Computed values

LaYRuPd (space group F-43m) / DFT-r2SCAN / cell volume per atom: 21.9 Å3/atom
(101)-oriented tetragonal Cu2ZrF8 surface (space group I422), slab thickness = 4.7 Å / DFT-HSE06 / surface formation energy: 0.35 J/m²